Calculated properties

Formula	Symmetry	System	Functional	Remark	Electron effective mass [mₑ]
KScHf2O6	Amm2	on the lattice of KScTi2O6	DFT-PBEsol	doubtful	1.91